First-principles data

Formula, Symmetry, Case, Theory, Remark, Electron effective mass [m_e], observed
MgZnSn4O10, Amm2, -1% biaxial strain in the (001) plane, r2SCAN, -, 0.27, -
Ba2CaWO6, I4/m, -, GLLB-SC, doubtful, 1.22, -
GaScBN3, P3m1, -, PBE, -, 0.27, -
BeSeO4, I-4, -, LAK, -, 0.66, -
Sn2ZrTiO6, P4mm, -, PBE, -, 0.99, -
Cd2SnGeO6, R3, -, LDA, -, 0.14, -
MoSeTe, Pm, -, rev-vdW-DF2, doubtful, 0.60, -
BaSrTi2O6, P4/mmm, under uniaxial strain of +1% in the [001] direction, r2SCAN+D3(BJ), -, 0.62, -
MgSnO3, R32, -, vdW-DF-cx, -, 0.26, -
InAl4P5, R3m, "+1% [0001] uniaxial strain, lateral dimensions fixed", PBEsol, -, 0.33, -
Hg3Mg3SeTe5, P3m1, -, PBEsol, doubtful: the gap is so narrow that the bands may be inverted, 0.04, -
HfGeTe4, Cmc21, -, r2SCAN, -, 0.36, -
W3MoSe8, Pmm2, -, mBJ, doubtful, 0.77, -
InAl2N3, Cmc2_1, under uniaxial strain of -0.75% in the [001] direction, r2SCAN, -, 0.26, -
Zn3S2Se, P3m1, -, PBEsol, -, 0.14, -
Mg5S4Se, Cm, -, WC, -, 0.23, -
Sr2MgB2S6, C2/m, -, PBE, -, 0.81, -
HfSiC2, R3m, -, PBE, doubtful, 0.57, -
GaAl3B2As6, Cm, -0.5% (001) biaxial strain, rSCAN, -, 0.24, -
rutile GeO2, P42/mnm, -, PBE, -, 0.21, -
Sc2O2Se, I4/mmm, -, PBE, -, 3.03, -
Sr2BiNbO6, I4/m, pressure: 7.5 GPa, PBEsol, -, 0.58, -
MgScYO4, Aem2, pressure: 3 GPa, PBE, -, 1.13, -
Ca2NH, P-6m2, pressure: 6 GPa, LAK, -, 3.26, -
Bi2Se3, Pnma, "-4.5% biaxial strain in the (010) plane, other dimensions held", LDA, -, 0.25, unstrained Bi2Se3 (R-3m): electron mass = 0.155 m_e
MgS, P6_3mc, -1.5% (11-20) biaxial strain, PBEsol, -, 0.25, -
Mg2CdGeO4, P4mm, -, LDA, -, 0.49, -
CsKCl2, Cmcm, using the CsAgCl2 cell parameters, PBEsol, -, 0.50, -
SnF2Br2, Cmmm, +2.4% (010) biaxial strain, rVV10, -, 0.33, -
TiHfO4, Cmmm, -1.6% (001) biaxial strain, PBEsol, doubtful, 0.99, -
rock-salt SrSe, Fm-3m, +2.4% uniaxial strain along [001], revPBE, doubtful, 0.39, -
BeLa2Sb2S, P-6m2, -, r2SCAN, -, 0.58, -